When a substitutional boron impurity at the gallium site paired with a gallium interstitial in wurtzite GaN (P63mc, No. 186) (defect charge +1, Cs point symmetry) is calculated with r2SCAN meta-GGA, the bond length B-N (at the defect) is 1.272 Å and the net spin moment is 0 μB.